Simulation summary

## indium arsenide (InAs), film with its surfaces parallel to the (110) planes, t ≈ 11 Å, outermost As atoms replaced with Sb
PBE+D3(BJ) results
ionization energy: 4.43 eV

## orthorhombic titanium monoselenide (TiSe) (space group Pnma, no. 62), (001) slab, 6.2 Å thick film
PBEsol results
calculated band gap: 0.00 eV

## antiperovskite Ca3NBi (space group Pm-3m)
PBE results
bulk modulus: 54 GPa

## orthorhombic GeHgSe2(100) surface (space group Pmn2_1, no. 31), 3.9 Å thick film
PBEsol results
remark: doubtful
calculated band gap: 0.25 eV

## rhombohedral GST124 (GeSb2Te4) (space group R3m, no. 160)
vdW-DF2 results
remark: doubtful: it includes the strain energy of another functional's geometry
energy of formation: 0.00 eV/atom
expt.: GeSb2Te4 (layered tetradymite-like, R-3m): formation enthalpy = -79.14 kJ/mol (298 K, silver-saturated, extrapolated from 455-505 K, EMF of galvanic cells)

## hexagonal MoS4Ti (space group P-6m2, no. 187), Mo_{Ti}^×, vs. pure elements, 24 atoms/cell
r2SCAN+rVV10 results
remark: doubtful: it includes the strain energy of another functional's geometry
defect formation energy: 1.71 eV

## MnCl3 (space group P3212)
LDA results
remark: not the ground state
net moment: 1.00 μB/atom

## tetragonal O4PbSn2 (space group P4_2/mbc, no. 135)
r2SCAN results
elastic constant C33: 128.5 GPa
elastic constant C44: 22.36 GPa
highest zone-centre vibration of the computed cell: 548.2 cm⁻¹
energy of mixing from Pb3O4 and Sn3O4 in the P42/mbc structure: 248.8 meV/atom
Poisson's ratio (Hill average): 0.353